First-principles data

Crystal & Symmetry & Case & Functional & Remark & Result \\
\hline
a-InGaZnO (In:Ga:Zn = 3:1:1) & - & O atom (of a hydroxyl; neighbours Zn at 2.12 Å (which has 4 O), In at 2.22 Å (6 O), In at 2.23 Å (5 O); H at 0.975 Å; 0.97 Å from the defect) at interstitial H (charge +1; as a hydroxyl; nearest metals In at 2.5 Å, Zn at 2.6 Å, In at 2.8 Å, In at 2.8 Å and Zn at 2.8 Å), 1 eV line broadening, absolute energy scale set by the measured peak of ZnO & LAK with a full core hole on r2SCAN geometries & not checked against measurements; a learned potential made the glass; includes a lasting rearrangement of the glass & peak absorption cross section at the oxygen K edge (1st peak out of 3) 1.29 Mb; oxygen K-edge photoabsorption cross section at peak 2 of 3 0.79 Mb; O K-edge XAS peak height (absolute cross section, 3rd of 3 peaks) 0.85 Mb \\
(0001)-oriented hexagonal La2O3 with a hydroxylated surface carrying 10.0 OH sites per nm² & - & C atom (in C2H5S; bonded to 2 H, C and S) of the adsorbed product of the step OH* + EtSH → SEt* + H2O, coverage 0.83 × 10¹⁴ cm⁻² & r2SCAN ΔSCF on r2SCAN+rVV10 geometries & not checked against measurements; one of several forms of this termination; the surface is metastable, as it has a lower form; the product may have lower forms; a little less sure, as it converged slowly & core-level C 1s binding-energy shift (relative to C bonded to 2 H, C and S in gaseous EtSH) -2.23 eV; final-state (screening) part of the C 1s shift (relative to C bonded to 2 H, C and S in gaseous EtSH) -1.46 eV \\
low-density amorphous structure of InGaZnO4 at 5.53 grams per cubic centimetre & - & In atom (neighbours O at 2.10, 2.13, 2.13, 2.14 and 2.18 Å; nearest metal Zn at 2.96 Å; 5.89 Å from the defect) at an O vacancy holding one H (charge 0; as H on metal; the missing O was bonded to 2 In and 1 Ga; nearest metals Ga at 1.7 Å, In at 2.6 Å, Ga at 2.9 Å, Zn at 3.2 Å and Ga at 3.5 Å) & HSE06 on r2SCAN geometries & a learned potential made the glass; it may ionize in a larger cell; this form is never the stable one in HSE06 & s-orbital spin population in the atom's PAW sphere 0.008 electrons; p-projected spin density integrated over the atomic PAW sphere 0.001 electrons; local d spin magnetization in the PAW sphere 0.000 electrons \\
α-Al2O3 & R-3c & C on O's site next to N on O's site, charge +1, spin 1, about C1 symmetry, nucleus: N with 1 C at 1.37 Å and 3 Al at 1.90 to 2.05 Å, part of the defect, 1.37 Å from the atom with the most spin & r2SCAN on HSE06 geometries & the ground state is unsure & quadrupolar coupling constant CQ for nitrogen-14 1.94 MHz; spin density integrated over the atom's Voronoi cell 0.368 electrons \\
GaZr2 & I4/mcm, tetragonal & r2SCAN-optimized geometry & r2SCAN meta-GGA & - & vF (Fermi-surface average) 4.16 ×10⁵ m/s \\
alpha-quartz SiO2 & P3_221, trigonal & B–Mg complex (B_Si–Mg_Si), charge 0, C1 symmetry, local vibrational mode: the 4th highest of 4, in a phonon gap & r2SCAN meta-GGA & may lie within the host's longitudinal optical band & mode kinetic energy fraction on O at 1.38 Å from the defect's B 0.03 \\
the gas-phase dissociation PtBr4⁻ → PtBr3⁻ + Br & - & - & ωB97M-V//ωB97X-D3(BJ) & not checked against measurements & D(0 K) 2.09 eV \\
4H-SiC & P63mc & Ag on Si's site, on the hexagonal site of Si, net spin 2 μB at charge +1 and 3 μB at charge 0 & DD-r2SCAN & such values missed their lab check & photoluminescence linewidth at 0 K for recombination of a conduction-band electron with the defect in charge state +1 0.31 eV \\